First-principles data

We ran r²SCAN on a Hg-for-Al substitution in Zr5AlSb3 (P6_3/mcm, #193) (1 out of 4) and found that its lattice parameter along the a axis is 8.705 Å, its lattice parameter c is 5.865 Å, its average nearest-neighbor distance at the 8-coordinate dopant site is 2.873 Å and its change in average atomic volume is 0.733 %.
When the (010) surface of Ga3Al2NP4 (Cm) (7.5 Å film) is calculated with HSE, the conduction band minimum below the vacuum level is 3.79 eV.
When NaTl2CrCl6(11-20) (P-3m1, #164) (t_film = 6.9 Å) is calculated with GGA-PBEsol, the conduction band minimum below the vacuum level is 4.27 eV.
We ran WC on GdBi (Fm-3m) (remark: doubtful) and found that its ⟨vF⟩ is 3.630 10⁵ m/s.
We ran rVV10 on O substituting for S in 2H-TaS2 (P63/mmc) (1 in 16) and found that its substitutional energy is -1.77 eV.
When Pt substituting for Ir in IrTe6I3 (R-3c) (1 in 4) is calculated with rev-vdW-DF2, the computed largest gap near EF is 0.706 eV and the computed gap between the highest occupied and lowest unoccupied levels is 0.000 eV.
When Pd3Cu7 (C2/m) is calculated with MEAM (force field) (remark: without LO-TO splitting), the highest Γ-point phonon frequency is 213 cm-1.
We ran HSE on a Sr-for-K substitution (next to 4 K, 3 Mg and 4 Sn) in K4MgCdSn2 (P-6m2, #187) (1 out of 16) and found that its computed gap between the highest occupied and lowest unoccupied levels is 0.000 eV.
We ran GGA-PBEsol on the (11-20) surface of InCdTiCl6 (P312) (13.2 Å film) and found that its magnetic moment is 0.11 μB per atom.
When Zr4H3F (I-42m, #121) is calculated with GGA-PBEsol, the ΔEf is -0.86 eV/atom.
When La2Fe2In (P4/mbm, #127) is calculated with r²SCAN, the density of states N(E) averaged over approximately EF ± 0.4 eV is 0.756 states/eV per atom, the spin polarization near EF is -14.54 % and the maximum local spin moment is 2.642 μB.
When a Cd-for-Ga substitution (site 3 of 5) in Ga5P4Sb (Cm, #8) (1 out of 15) is calculated with r²SCAN, the lattice parameter along the a axis is 13.22 Å, the unit cell dimension b is 3.885 Å, the lattice parameter c is 9.789 Å, the average nearest-neighbor distance at the 4-coordinate dopant site is 2.615 Å and the change in average atomic volume is 0.906 %.
We ran r2SCAN+D4 on a neutral Cu vacancy in CaCu2Al (P63/mmc) (32-atom cell, from the pure elements) and found that its E_f is 0.96 eV.
We ran PET-MAD-S 1.6 (machine-learned potential) on Sr3YZn4(110) (P4/mmm, #123) (t_film = 5.3 Å) and found that its surface energy per unit area is 0.66 J/m2.
We ran LDA on an ultrathin sheet of SbAsTe3 (C2/m, #12) (2-layer) and found that its conduction band minimum below the vacuum level is 4.28 eV.
We ran PBEsol+SOC on a Ni-for-In substitution in InGaO3 II (1 out of 6) and found that its cell spin magnetic moment is 1.005 μB, its maximum local spin moment is 0.757 μB and its max. abs. orbital moment on a single atom is 0.039 μB.